optB88-vdW gives tetragonal As2Co2Sr in I4/mmm, No. 139 a mean density of states in a window of roughly ±0.2 eV centred on EF of 1.022 states/eV per atom.
DFT-PBEsol predicts that monoclinic Co5Ni in P2/m, No. 10 has a mean density of states in a window of roughly ±0.2 eV centred on EF of 1.095 states/eV per atom, a spin polarisation in the vicinity of the Fermi level of -72.40 % and a max. atomic spin moment ms of 1.651 μB.
rev-vdW-DF2 predicts that a (110) slab of rock-salt lanthanum monoselenide in Fm-3m, No. 225 (6.4 Å thin film) has a mean density of states in a window of roughly ±0.2 eV centred on EF of 0.720 states/eV per atom.
DFT-PBEsol gives a (001) slab of orthorhombic Mo2Si6Ti in C222, No. 21 (12.9 Å thin film) a mean density of states in a window of roughly ±0.2 eV centred on EF of 0.458 states/eV per atom.
DFT-PBE gives a film with its surfaces parallel to the (110) planes of FeRu (t ≈ 8 Å, outermost Ru atoms replaced with Os) a mean density of states in a window of roughly ±0.2 eV centred on EF of 1.305 states/eV per atom, a spin polarisation in the vicinity of the Fermi level of -28.40 % and a max. atomic spin moment ms of 2.679 μB.
DFT-PBE predicts that tetragonal AgCuSn in I4/mmm, No. 139 has a mean density of states in a window of roughly ±0.2 eV centred on EF of 0.338 states/eV per atom, a Hill shear modulus of 13.69 GPa, a polycrystalline Young's modulus (Hill) of 38.53 GPa, an elastic modulus C11 of 96.31 GPa, an elastic modulus C12 of 37.65 GPa and an elastic modulus C13 of 62.84 GPa.
DFT-PBE gives epsilon-titanium(II) oxide (remark: doubtful) a mean density of states in a window of roughly ±0.2 eV centred on EF of 0.123 states/eV per atom.
r²SCAN+D3(BJ)-ATM gives the (100) surface of In6Al in C2/m (11.7 Å film) (remark: doubtful) a mean density of states in a window of roughly ±0.2 eV centred on EF of 0.452 states/eV per atom.
DFT-r2SCAN predicts that monoclinic CoFe3Ni2 in C2/m, No. 12 has a mean density of states in a window of roughly ±0.2 eV centred on EF of 0.824 states/eV per atom, a spin polarisation in the vicinity of the Fermi level of -67.29 % and a max. atomic spin moment ms of 2.920 μB.
DFT-PBEsol gives a (111) film of Nb (about 8 Å thick, with Ag for the outermost Nb) a mean density of states in a window of roughly ±0.2 eV centred on EF of 1.002 states/eV per atom.
DFT-PBE gives orthorhombic C3NbTaV in Imm2, No. 44 a mean density of states in a window of roughly ±0.2 eV centred on EF of 0.455 states/eV per atom.
DFT-r2SCAN predicts that hexagonal tantalum(IV) selenide (TaSe2) in P63/mmc, No. 194 has a mean density of states in a window of roughly ±0.2 eV centred on EF of 0.771 states/eV per atom.
DFT-PBE gives the (0001) surface of hcp Y in P63/mmc (16.7 Å film) a mean density of states in a window of roughly ±0.2 eV centred on EF of 2.200 states/eV per atom.
DFT (LDA) gives the (100) surface of FeCl2 in P42/mnm (14.9 Å film) (remark: not the ground state) a mean density of states in a window of roughly ±0.2 eV centred on EF of 1.071 states/eV per atom, a spin polarisation in the vicinity of the Fermi level of -99.97 % and a max. atomic spin moment ms of 3.553 μB.
DFT-r2SCAN gives the (001) surface of rock-salt TaC in Fm-3m (17.9 Å film) a mean density of states in a window of roughly ±0.2 eV centred on EF of 0.314 states/eV per atom.
DFT-r2SCAN predicts that monoclinic Al2CoNi in P21, No. 4 has a mean density of states in a window of roughly ±0.2 eV centred on EF of 0.731 states/eV per atom.
WC predicts that a (001) slab of rock-salt hafnium(IV) carbide (18.4 Å thin film) has a mean density of states in a window of roughly ±0.2 eV centred on EF of 0.116 states/eV per atom.
DFT-PBEsol predicts that rhombohedral C2LiMo in R-3m, No. 166 has a mean density of states in a window of roughly ±0.2 eV centred on EF of 0.365 states/eV per atom and an average Fermi velocity of 4.424 10⁵ m/s.
DFT-PBEsol gives a (0001) slab of trigonal Ga3Pt2 in P-3m1, No. 164 (15.6 Å thin film) a mean density of states in a window of roughly ±0.2 eV centred on EF of 0.213 states/eV per atom.
DFT-PBEsol gives the (100) surface of YCuAs2 in P4/nmm (7.7 Å film) a mean density of states in a window of roughly ±0.2 eV centred on EF of 0.359 states/eV per atom.
DFT (LDA) gives LuCoTeSe in P3m1 a mean density of states in a window of roughly ±0.2 eV centred on EF of 0.713 states/eV per atom and an average Fermi velocity of 3.331 10⁵ m/s.
DFT-PBEsol gives a (100) slab of orthorhombic GaSbTi in Fdd2, No. 43 (6.6 Å thin film) a mean density of states in a window of roughly ±0.2 eV centred on EF of 0.910 states/eV per atom.
DFT-PBEsol gives a (100) slab of monoclinic AlCu in C2/m, No. 12 (11.3 Å thin film) (remark: doubtful) a mean density of states in a window of roughly ±0.2 eV centred on EF of 0.361 states/eV per atom.
AM05 gives a (110) slab of cubic lanthanum hexaboride (LaB6) in Pm-3m, No. 221 (11.7 Å thin film) a mean density of states in a window of roughly ±0.2 eV centred on EF of 0.207 states/eV per atom.
DFT-PBEsol predicts that tetragonal Co2HfSi2 in I4/mmm, No. 139 has a mean density of states in a window of roughly ±0.2 eV centred on EF of 0.505 states/eV per atom.
DFT-r2SCAN predicts that a (001) slab of tetragonal CsO4Se in I41/amd, No. 141 (10.9 Å thin film) has a mean density of states in a window of roughly ±0.2 eV centred on EF of 1.399 states/eV per atom.
DFT-PBEsol predicts that the (100) surface of PtPdGe2 in Pmn21 (9.1 Å film) has a mean density of states in a window of roughly ±0.2 eV centred on EF of 0.478 states/eV per atom.
DFT-PBEsol predicts that a (100) slab of orthorhombic Co2Si2TaTi in Pmn21, No. 31 (7.3 Å thin film) has a mean density of states in a window of roughly ±0.2 eV centred on EF of 1.077 states/eV per atom.
DFT-PBE predicts that a (101) slab of tetragonal silver monoxide (AgO) in P42/mmc, No. 131 (11.1 Å thin film) has a mean density of states in a window of roughly ±0.2 eV centred on EF of 0.501 states/eV per atom.
revPBE predicts that a (001) slab of orthorhombic cobalt monoboride (CoB) in Pnma, No. 62 (7.8 Å thin film) has a mean density of states in a window of roughly ±0.2 eV centred on EF of 0.702 states/eV per atom.
rVV10 predicts that a two-dimensional structure of monoclinic MoSe4Ta in Cm, No. 8 (thickness of 3 layers) has a mean density of states in a window of roughly ±0.2 eV centred on EF of 0.619 states/eV per atom.
vdW-DF-cx gives a (11-20) slab of hexagonal HfN2Zr in P-6m2, No. 187 (4.7 Å thin film) a mean density of states in a window of roughly ±0.2 eV centred on EF of 0.630 states/eV per atom.